DFT results

According to transition-state theory on r²SCAN+rVV10, the reaction O-H* + MoCl5 → O-MoCl4* + HCl at a full inhibitor layer of butylphosphonic acid (bound by BuPO3H2 + OH* → PC4H10O3* + H2O; 3.4 per nm²) on a-SiO₂ (4.1 OH/nm²) (lateral cell area 1.45 nm², under 10 Pa of gas) (remark: not checked against measurements; a higher saddle may lie on the way; from a constrained structure, not a true saddle; one patch of a glass that a learned potential made; the slab has a lower form; with estimated vibrations) has a log₁₀ of the net reaction rate per surface site (s⁻¹) at 250 °C, side reactions ignored of -22.2, a log₁₀ of the net reaction rate per surface site (s⁻¹) at 400 °C, side reactions ignored of -17.4 and a log₁₀ of the net reaction rate per surface site (s⁻¹) at 550 °C, side reactions ignored of -14.3.

At the transition-state theory on optB88-vdW//r²SCAN+rVV10 level, the reaction N-H* + HfCpCl3 → N-Hf(C5H5)Cl2* + HCl (HfCpCl3 = trichloro(cyclopentadienyl)hafnium) at a full inhibitor layer of acetylacetone (enol) (bound by Hacac + NH2* → C5H7O2* + NH3; 3.4 per nm²), less one molecule per cell, on a-Si₃N₄ with 4.3 NH₂/nm² and 4.3 NH/nm² (lateral cell area 1.16 nm², under 10 Pa of gas) (remark: not checked against measurements; from a constrained structure, not a true saddle; its edge-sharing tetrahedra may be unusually reactive; one patch of a glass that a learned potential made; the separated products may be too high; the slab has a lower form; with estimated vibrations) shows a log₁₀ of the net reaction rate per surface site (s⁻¹) at 150 °C, side reactions ignored of -16.8, a log₁₀ of the net reaction rate per surface site (s⁻¹) at 250 °C, side reactions ignored of -14.3 and a log₁₀ of the net reaction rate per surface site (s⁻¹) at 350 °C, side reactions ignored of -12.6.

At the transition-state theory on ωB97M-V//r²SCAN+rVV10 level, the reaction Hf(MeCp)2Me(OMe) → Hf(MeCp)2(OMe)* + Me* (Hf(MeCp)2Me(OMe) = methoxo(methyl)bis(methylcyclopentadienyl)hafnium) on a-Al₂O₃ (7.2 OH/nm²) (lateral cell area 2.22 nm², under 10 Pa of gas) (remark: r2SCAN+rVV10 missed its lab check on sticking probabilities; includes a rearrangement of the surface; one patch of a glass that a learned potential made; other bonds change too; the product can fall back, so it assumes a further step that takes 1 s; the slab has a lower form; with estimated vibrations) shows a log₁₀ of the net reaction rate per surface site (s⁻¹) at 150 °C, side reactions ignored of -8.3, a log₁₀ of the net reaction rate per surface site (s⁻¹) at 250 °C, side reactions ignored of -10.3, a log₁₀ of the net reaction rate per surface site (s⁻¹) at 350 °C, side reactions ignored of -11.7 and a log₁₀ of the net reaction rate per surface site (s⁻¹) at 450 °C, side reactions ignored of -12.6.

According to transition-state theory on HSE06-D3(BJ)//r²SCAN+rVV10, the reaction O-H* + Hf(NMe2)4 → O-Hf(NMe2)3* + HNMe2 (Hf(NMe2)4 = tetrakis(dimethylamido)hafnium) at a full inhibitor layer of 3-hexyne (bound by hexyne + H* → C6H11*; 2.5 per nm²) on amorphous HfO2 with 6.7 OH per nm² (1.19 nm² cell, gas at 10 Pa) (remark: not checked against measurements; a surface atom is drawn up, over an unknown barrier; an unconfirmed saddle; one patch of a glass that a learned potential made; the top may be a constrained point on the way into the layer; with estimated vibrations) has a log₁₀ of the net reaction rate per surface site (s⁻¹) at 150 °C, side reactions ignored of -17.6, a log₁₀ of the net reaction rate per surface site (s⁻¹) at 250 °C, side reactions ignored of -15.3 and a log₁₀ of the net reaction rate per surface site (s⁻¹) at 350 °C, side reactions ignored of -13.7.

At the transition-state theory on optB88-vdW//r²SCAN+rVV10 level, the reaction HfCp(NMe2)3 → C11H22HfN3* + H* (by C-H scission; HfCp(NMe2)3 = (cyclopentadienyl)tris(dimethylamido)hafnium) at a full inhibitor layer of butanethiol (bound by BuSH → C4H9S* + ½ H2; 5.7 per nm²), less one molecule per cell, on bare Ru(0001) (1.57 nm² cell, gas at 10 Pa) (remark: not checked against measurements; a higher saddle may lie on the way; a product has no bond to the surface, and might desorb; an unconfirmed saddle; assumes that the H is carried off; with estimated vibrations) shows a log₁₀ of the net reaction rate per surface site (s⁻¹) at 150 °C, side reactions ignored of -24.1, a log₁₀ of the net reaction rate per surface site (s⁻¹) at 250 °C, side reactions ignored of -20.8 and a log₁₀ of the net reaction rate per surface site (s⁻¹) at 350 °C, side reactions ignored of -18.6.